Computed values

Calculations on Co2MgB2 [I4/mmm] with r²SCAN yield a bulk modulus of 193 GPa.